At the r2SCAN-D4/SMD//B3LYP-D4 level, the ethylenediamine-assisted reaction SiF3-OSi(OH)3 + H2O (aq, Si-O cleavage, SiO2 cluster model) (1 M etchant, 3 more waters treated explicitly, associative channel) (remark: this method missed its lab check) shows a Gibbs energy of the reactant complex relative to the separated reactants (25 °C) of -17.6 kJ/mol, a Gibbs energy of the first transition state relative to the separated reactants (Si-O forms, 25 °C) of -3.9 kJ/mol, a Gibbs energy of the first intermediate relative to the separated reactants (adduct, 25 °C) of -22.3 kJ/mol, a Gibbs energy of the second transition state relative to the separated reactants (2 H transfers, 25 °C) of -23.7 kJ/mol, a Gibbs energy of the second intermediate relative to the separated reactants (adduct, 25 °C) of -71.0 kJ/mol and a Gibbs energy of the third transition state relative to the separated reactants (Si-O forms and H transfer, 25 °C) of -28.5 kJ/mol.